{"compound": "rhombohedral YInN2", "space_group": "R-3m, rhombohedral", "method": "DFT (PBE)", "hole mass (harmonic mean over directions) [m_e]": 0.625}
{"compound": "monoclinic PdAuSn4Bi4", "space_group": "C2, monoclinic", "system": "superlattice period 1 + 1", "method": "DFT (r2SCAN)", "density [g/cm³]": 9.893, "mean distance to the nearest neighbour [Å]": 2.865, "lattice constant a [Å]": 6.649, "lattice constant b [Å]": 12.21, "lattice constant c [Å]": 6.674, "β of the conventional cell [°]": 90.75}
{"compound": "ZrNbCN", "space_group": "P4/nmm", "system": "2 + 2 superlattice", "method": "MACE-MPA-0 (machine-learned potential)", "elastic constant C44 [GPa]": 124.3, "highest zone-centre vibration of the computed cell [cm⁻¹]": 574.0, "Poisson's ratio (Hill average)": 0.279, "longitudinal speed of sound in a polycrystal [km/s]": 8.135, "transverse speed of sound in a polycrystal [km/s]": 4.505, "elastic Debye temperature [K]": 656.1}
{"compound": "BiSbSeTe2", "system": "freestanding sheet, parallel-stacked bilayer, Te on top of Se", "method": "DFT-LDA", "remark": "doubtful", "ionization energy [eV]": 5.23}
{"compound": "Y2Au2SnGe", "space_group": "P3m1", "system": "1 + 1 superlattice", "method": "DFT (r2SCAN)", "remark": "doubtful", "density of states within about 0.4 eV of the Fermi level [states/eV per atom]": 0.144}
{"compound": "orthorhombic HfTiZr2N4", "space_group": "Pmm2, orthorhombic", "system": "superlattice period 1 + 1", "method": "DFT (PBE)", "density of states within about 0.4 eV of the Fermi level [states/eV per atom]": 0.305}
{"compound": "rhombohedral Li2NbBiO6", "space_group": "R-3, rhombohedral", "system": "superlattice period 1 + 1", "method": "SevenNet-0 (machine-learned potential)", "volume [Å³/atom]": 11.8}
{"compound": "TiS2", "system": "sheet, two layers, parallel, S over Ti", "method": "vdW-DF-cx", "work function [eV]": 5.91}
{"compound": "tetragonal InGaPAs", "space_group": "P-4m2, tetragonal", "system": "superlattice period 2 + 2", "method": "GFN1-xTB (tight binding)", "volume [Å³/atom]": 24.5}
{"compound": "MoTe2", "system": "freestanding sheet, bilayer, 180° twist, Te on top of Te", "method": "rev-vdW-DF2", "ionization energy [eV]": 5.12}
{"compound": "SnSb2Te4", "system": "sheet", "method": "HSE06@PBE", "ionization energy [eV]": 4.91}
{"compound": "WS2", "system": "sheet", "method": "MACE-MPA-0 (machine-learned potential)", "remark": "doubtful: it includes the strain energy of another functional's geometry", "formation energy [eV/atom]": -0.83}
{"compound": "SnBiSbTe4", "system": "sheet, two layers, turned 180°, Te over Bi", "method": "r2SCAN+rVV10", "calculated band gap [eV]": 0.64}
{"compound": "trigonal Pb2SiGeC4", "space_group": "P3m1, trigonal", "system": "superlattice period 2 + 2", "method": "DFT (PBE)", "volume [Å³/atom]": 14.9}
{"compound": "zinc-blende GaN", "method": "PBEsol+D3(BJ)", "mean electron effective mass [m_e]": 0.16, "measured": "electron mass 0.15 m_e (zincblende)"}
{"compound": "WTe2", "system": "freestanding sheet", "method": "DFT (PBE)", "remark": "doubtful: it includes the strain energy of another functional's geometry", "formation energy [eV/atom]": 0.06}
{"compound": "rhombohedral YbTlSSe", "space_group": "R3m, rhombohedral", "method": "DFT (PBEsol)", "volume [Å³/atom]": 25.3}
{"compound": "monoclinic HfZrSiGeO8", "space_group": "P2, monoclinic", "system": "superlattice period 2 + 2", "method": "DFT (PBEsol)", "formation energy [eV/atom]": -2.97}
{"compound": "ScGaS3", "system": "freestanding sheet, bilayer, 0° twist, S atop S", "method": "PBE+D3(BJ)", "remark": "doubtful: the k-mesh, or the interpolation on it, may be too coarse", "work function [eV]": 3.86}
{"compound": "GeC", "system": "freestanding sheet, 2L, θ = 180°, C-over-hollow registry", "method": "DFT-LDA", "calculated band gap [eV]": 1.01}
{"compound": "PtS2", "system": "sheet, two layers, parallel, S over S", "method": "PBE+D3(BJ)", "electron affinity [eV]": 4.65}
{"compound": "rhombohedral ZnCdC2O6", "space_group": "R-3, rhombohedral", "system": "superlattice period 1 + 1", "method": "DFT (PBE)", "remark": "doubtful: it includes the strain energy of another functional's geometry", "formation energy [eV/atom]": -1.40}
{"compound": "orthorhombic MnWSi2", "space_group": "Amm2, orthorhombic", "method": "DFT (PBEsol)", "density of states within about 0.4 eV of the Fermi level [states/eV per atom]": 0.703}
{"compound": "Ru2ZnGe", "space_group": "P4/mmm", "method": "optB88-vdW", "formation energy [eV/atom]": 0.01}